First-principles data

compound, case, method, remark, ΔE of reaction with adsorbates at infinite separation [eV]
reaction SiH3CH3* → CH3* + SiH3* on Si-terminated tetragonal MoSi2(112) precovered with 6.5 CH3 per nm², 1.24 nm² cell, optB88-vdW//rev-vdW-DF2, "not checked against measurements; the surface itself rearranges; the layer rearranges into a lower form than its reference; the layer rearranges into a higher form than its reference, and a lower one may exist; the layer has a lower arrangement that the search missed; may include a further rebuilding of the surface", 0.75
reaction Al(hfac)Cl2* → AlCl2* + hfac* on Al/Cu-terminated θ-CuAl2(101), hfac: hexafluoroacetylacetonate, rev-vdW-DF2, this method puts whole depositions too far uphill; the surface itself rearranges, 0.40
"H abstraction from adsorbed SiH₃OC(CH₃)(CHC(CH₃)(O)), giving SiH₂OC(CH₃)(CHC(CH₃)(O))* + H*, on Ir(100)", -, rev-vdW-DF2, "not checked against measurements; a lower, chelated state may have been missed", -2.05
the reaction HCOOH* → CHOH* + O* on Ru(0001) precovered with 5.9 O per nm², 1.02 nm² cell, rev-vdW-DF2, not checked against measurements, 0.25